Calculated properties

Crystal	Space group	System	Functional	Remark	Result
uncovered (111) face of copper	-	band of the skeletal bend at CH bonded to two C (mixed with the skeletal bend at C bonded to two C and N; the 3rd highest in wavenumber of 5 such; one mode per cell) at the reacting site after the step aniline → NHPh* + H* (aniline dissociates at a bond to H), 0.9 nm² cell	r2SCAN+rVV10	not checked against measurements; the product may have lower forms	IIR per cell (E ⊥ surface) 1.1 km/mol
diamond cubic Si	Fd-3m	interstitial Fe, charge +1, 3 unpaired electrons	r2SCAN meta-GGA	rough, as its electronic state depends on the k-points	distance between Fe and its 3 nearest Si neighbours 2.41 Å; Fe–Si bond-stretching force constant (3 nearest Si neighbours) 3.6 eV/Å²; d(Fe–Si) for the 4th nearest Si atom 2.43 Å; bond-stretching force constant k between Fe and its 4th closest Si atom 4.0 eV/Å²; Fe–Si distance (5th to 7th nearest Si atoms) 2.69 Å; radial spring constant between iron and the 5th to 7th closest silicon atoms 0.9 eV/Å²
m-Hf0.5Zr0.5O2 (001) slab in vacuum (P21/c, 7 cation layers)	-	Hf and Zr in alternate planes, bare	r2SCAN+rVV10	not checked against measurements	mean cation q_Bader (cation layer 7 from the higher-E_vac face) 2.59 e
gas-phase dissociative electron attachment e⁻ + SiMe2(OSiH3) → SiMe(OSiH3) + CH3⁻	-	-	PBE0-D3(BJ)//ωB97X-D3(BJ)	not checked against measurements	reaction threshold energy from thermochemistry at 0 K 2.53 eV
interstitial molecular O2 in amorphous indium gallium oxide (In:Ga = 1:1)	-	at a site beside a void where it rests at charge 0 as a triplet O2 molecule, with O bonded to no metal, and O bonded to no metal, Fermi level at the conduction band minimum, against O2 gas	HSE06 (relaxed in HSE06)	a learned potential made the glass; not checked against measurements, and a related check on crystals missed; without dispersion; one site in one model; includes a lasting rearrangement of the glass	formation energy at charge -2 -0.65 eV
wurtzite AlN with 25% Y on the cation sublattice, the Y atoms occupying only every other basal plane	-	stress-free, Al36Y12N48 cell, single domain	DFT (PBEsol)	not checked against measurements	stiffness tensor element c11 265 GPa; stiffness tensor element c12 121 GPa; stiffness tensor element c13 115 GPa; stiffness tensor element c33 254 GPa; stiffness tensor element c44 63 GPa
4H-silicon carbide	-	O_{C}–V_{Si}, 4H polytype, charge +1, spin 3/2, on the hexagonal site of C and the quasi-cubic site of Si, about Cs symmetry, nucleus: Si with 4 C at 1.83 to 1.89 Å, 1.83 Å from the atom with the most spin, mean of 2 alike	r2SCAN on HSE06 geometries	a state with opposed spins is lower; not HSE06's ground state; the isotropic part lacks core polarization	isotropic hyperfine interaction with the ²⁹Si nucleus 11.3 MHz; A_dip(²⁹Si) (A∥ = A_iso + 2A_dip) 0.18 MHz
AlN(10-10), with one OH on each top Al and one H on each top N	-	etch step *Al + *OH + HF(g) → *Al-F + H2O(g) (HF turning OH into H2O), 0.93 nm² cell	HSE06-D3(BJ)//r2SCAN+rVV10	not checked against measurements; the surface is metastable, as it has a lower form	energy change on adsorption of the intact reactant (negative if bound) -0.73 eV; ΔE_rxn with reactants and products at infinite separation -0.38 eV; ΔE on going from isolated reactants to isolated products at the preferred site among those tested -0.38 eV; reaction energy before product desorption (relative to isolated reactants) -0.73 eV; desorption energy E_des of the volatile product 0.35 eV
monoclinic ZrO2(001) with 7.5 bridging OH nm⁻²	-	etch step *Zr + *OH + HF(g) → *Zr-F + H2O(g) (HF turning OH into H2O), 1.07 nm² cell	ωB97M-V//r2SCAN+rVV10	not checked against measurements; a better way to the gas may need less	effective activation energy Ea,eff (largest uphill climb from any state to a later one, desorption included) 0.52 eV
regular In-O bond near the interface of amorphous Al2O3 on bixbyite In2O3(001)	-	0.6 Å into the bixbyite In2O3 from interface 2, total charge 0, reaction: In-O + H2O → In-OH + H-O	r2SCAN+rVV10	one path at one site in one model; not checked against measurements	activation energy of the reverse reaction 0.27 eV
amorphous In-Ga-Zn oxide (In:Ga:Zn = 2:2:1)	-	O atom (bonded to 1 In and 2 Ga; 3.12 Å from the defect) at interstitial H (charge +1; as a hydroxyl; nearest metals Ga at 2.3 Å, Ga at 2.5 Å, Ga at 2.6 Å, In at 2.7 Å and In at 3.5 Å)	HSE06 on r2SCAN geometries	such values missed their lab check; a learned potential made the glass; includes a lasting rearrangement of the glass	¹⁷O NMR quadrupolar coupling parameter C_Q 5.21 MHz
gas-phase TS for protolytic formation of MoO2BrI from MoO2Br2 and HI with release of HBr	-	singlet path	ωB97X-D3(BJ)	-	abs(ν_imag) 538 cm^-1; Hirshfeld charge of the first reactant fragment -0.10 e
MoH2* dissociation to MoH* + H* at the (110) surface of molybdenum	-	-	rev-vdW-DF2	-	length of the breaking Mo-H bond in the transition state 2.37 Å; imaginary frequency of the transition state (magnitude, rigid slab) 561 cm^-1; Q_ads^TS (Bader, net) -0.64 e; ZPE correction to the forward barrier -0.08 eV
gaseous LaBr	-	name: lanthanum monobromide	ωB97M-V without VV10//ωB97X-D3(BJ)	not checked against measurements; a ground state's spin is unsure; spin-contaminated	orientationally averaged static electronic polarizability 28.2 Å3
polar orthorhombic (Pca21) HfO2 with Ba on 3.12% of the cation sites and compensating vacancies on 1.56% of the O sites	-	clamped to the polar phase's (001) plane at +3% biaxial strain, in its own lowest orientation, one quasi-random Hf31BaO63 cell	r2SCAN+rVV10	-	effective coordination number of Ba 6.8; mean bond length around Ba 2.613 Å; effective coordination number of Hf 6.4; mean bond length around Hf 2.132 Å; effective coordination number of O 3.2; mean bond length around O 2.133 Å
amorphous Al2O3 with 7.2 OH/nm²	-	inhibitor layer of 1,3-dimethylimidazol-2-ylidene (bound by IMe → IMe*), 1.11 nm² cell	optB88-vdW//r2SCAN+rVV10	r2SCAN+rVV10 missed its lab check on layers' densities and losses; one more molecule would fit; one patch of a glass that a learned potential made; the slab has a lower form	saturation uptake per unit area, until sites run out or further molecules gain over 0.5 eV less than the first 0.9 molecules per nm²
extra O atom at an interstitial site near the amorphous HfO2/amorphous SiO2 interface	-	1.8 Å into the amorphous HfO2 from interface 2, bonded to 4 Hf at charge +2, bonded to 2 Hf + 1 Si at charge -2, Fermi level at the VBM of amorphous HfO2, against O2 molecules	HSE06 hybrid DFT	one site in one model; includes a wider rearrangement of the stack; the defect moves or rebonds away from this site; not converged with the cell's size; its depth differs with its charge; not checked against measurements	formation energy of the defect with charge q = -2 3.93 eV
amorphous In-Ga-Zn oxide (In:Ga:Zn = 4:2:3)	-	Zn atom (bonded to 3 O; to 4 O without the defect; 1.63 Å from the defect) at an O vacancy (charge 0; the missing O was bonded to 1 In, 1 Ga and 1 Zn; nearest metals Ga at 1.5 Å, Zn at 1.6 Å, In at 2.1 Å, In at 3.2 Å and In at 3.4 Å)	LAK on r2SCAN geometries	such values missed their lab check; a learned potential made the glass	C_Q(⁶⁷Zn) 23.7 MHz
amorphous oxide with a metal composition of In:Ga:Zn = 2:1:1	-	Ga atom (bonded to 5 O; 3.90 Å from the defect) at an O vacancy holding one H (charge +1; as H on metal; the missing O was bonded to 1 In, 1 Ga and 2 Zn; nearest metals In at 1.9 Å, Zn at 2.0 Å, Zn at 2.1 Å, Ga at 2.2 Å and Ga at 3.6 Å)	LAK on r2SCAN geometries	such values missed their lab check; a learned potential made the glass	⁷¹Ga QCC (C_Q) 16.1 MHz
bare rutile TiO2(110)	-	Mo atom (in ClMoO2; bonded to 2 O and Cl, and to 3 O of the surface) of the adsorbed product of the step MoO2Cl2 → MoO2Cl* + Cl*, coverage 0.87 per nm²	r2SCAN on r2SCAN+rVV10 geometries	the product may have lower forms; less sure, as electrons probably drifted into a level that the hole pulls down	Bader charge on Mo in the core-hole state, including the charge of the hole 2.37 e; adsorbate Bader electron gain in the core-hole state (overstates charge transfer) 0.66
nickel (Ni)	#225	gold as a solute on the (111) face, unreconstructed, with the A step (close-packed, with a square microfacet), on the vicinal (557) surface with terraces 12.0 Å wide, one Au per 7.3 Å of step, with Au as an adatom on the terrace, in an fcc hollow	r2SCAN+rVV10 on rescaled PBEsol geometries	-	local magnetic moment on Au 0.1 μB
one Pd atom on free-standing monolayer 1H-MoS2 with one S vacancy in the top face, under 2% biaxial tensile strain	-	where it lands from above, in a periodic sheet of 80 atoms	r2SCAN+rVV10	-	E_HOMO − E_vac (atom side) -5.86 eV; ε_LUMO relative to E_vac on the atom's side -4.68 eV
MoSi2	-	step along [3-31] on the (110) surface, C11b structure, unreconstructed, one layer high, from the vicinal (3 2 -3) surface with terraces 5.6 Å wide	r2SCAN+rVV10 on rescaled PBEsol geometries	this method missed its lab check	energy to form one repeat length of step edge 1202 meV; step energy per unit length 153.5 meV/Å
gallium arsenide (GaAs)	#216	under a constant hydrostatic tension of 2 GPa, in tension along [100], other stresses relaxed, stress and strain counted from the hydrostatic state	HSE06 on r2SCAN geometries	on a coarse k-mesh that may miss the band edges	bandgap at the r2SCAN peak stress 0.00 eV